* Σ5(310) grain boundary in Cu (structure 2) with O at interstitial site 3: r2SCAN (CP2K, on a learned potential's structure, mesh ang: 28, transmission mesh ang: 130) specific grain boundary resistance 0.784 fΩ m²